Calculated properties

## amorphous SrTiO3, reaction Sr-O + H2 → Sr-H + H-O of one molecule with one Sr-O bond, at one 2.55 Å bond picked for a low transition state, with the attacked Sr bonded to 8 O, and the leaving O to 2 Ti and 2 Sr at angles of 99°, 118° and 155° to the bond, with the molecule beside it, before it reacts
r²SCAN+rVV10 results
remark: a learned potential made the glass; other bonds change too
Sr(attacked)–O(leaving) distance: 2.84 angstrom
d(Sr–H) between the attacked atom and the attacking atom from the molecule: 2.52 angstrom
distance between the attacking H of the molecule and the transferred H: 0.77 angstrom
separation between the departing oxygen and the hydrogen being transferred: 2.02 angstrom